Computed values

According to a constant relaxation time in r²SCAN with spin-orbit coupling, PdBr2 [Pnnm] (temperature: 600, doping: 21) has a CRTA Seebeck coefficient α at an n-type doping level of 10²¹ cm⁻³ and 600 K of -203 μV K⁻¹ and a p-type Seebeck coefficient S (CRTA, p = 10²¹ cm⁻³, T = 600 K) of 85 μV K⁻¹.
At the r²SCAN+rVV10 level, Tl3MoO4(HSeO3)·2H2O [P1] shows a heat of formation of -1.2 eV per atom.
At the r2SCAN meta-GGA level, Al3RbTe5 [Cm] shows a heat of formation of -0.7 eV per atom.
According to r2SCAN meta-GGA, Ir2SrS4 [C2/m] has a mass density of 6.83 g/cm3 and a ΔE vs. competing phases of 84 meV/atom.
At the r2SCAN meta-GGA level, Ir2Ba3B2 [I4/mcm] shows a magnetic moment of 0.0 μB per atom.
At the r²SCAN+rVV10 level, HgY4Cl12 [C2/m] shows a heat of formation of -2.5 eV per atom.
According to DFT (PBEsol), Zr5Si3S [P63/mcm] has an electron mean free path–resistivity product λρ_0 of 27.1 10⁻¹⁶ Ω m², a product of bulk resistivity and mean free path along the most favourable axis of 18.7 10⁻¹⁶ Ω m², a resistivity scaling figure of merit ρ0 × λ (worst axis) of 35.0 10⁻¹⁶ Ω m² and a majority-minus-minority spin polarisation of the current of 0.0 %.
According to r2SCAN meta-GGA, BiIrBa [P213] has a mass density of 9.51 g/cm3, a ΔE vs. competing phases of 257 meV/atom, a cohesive energy Ec of 4.29 eV per atom and a total DOS at the Fermi energy of 0.23 per eV per atom.
At the r²SCAN with independent particles and HSE06's gap, where absorption reaches 1 per μm level, Hf3Ba5Sb2O15 [C2/m] (remark: by direct transitions alone, 0.33 eV above the indirect gap) shows an E(α = 1 μm⁻¹) of 3.63 eV.
At the r2SCAN meta-GGA level, Os2BaP2 [I4/mmm] shows a phonon-limited resistivity along the most conductive direction at 300 K of 22.89 μΩ cm, a resistivity anisotropy ρ_max/ρ_min of 2.67, a phonon-limited resistivity at 77 K from the Ziman formula (r2SCAN) of 4.95 μΩ cm, a temperature coefficient of resistivity (TCR) due to electron-phonon scattering at 300 K, calculated with r2SCAN of 0.37 % per K, a r2SCAN Drude scattering time τ at 300 K of 15.4 fs and a Drude plasma frequency calculated with r2SCAN of 3.31 eV.
At the r²SCAN+rVV10, for the best-conducting or the mean polarisation level, YBH [Cmcm] (remark: above a zero of ε1 at 2.20 eV that is too damped to count) shows a lowest plasmon energy (best-conducting or mean polarization) of 16.88 eV.
At the r2SCAN meta-GGA level, Li3PS4 [I-43m] shows a magnetic moment of 0.0 μB per atom.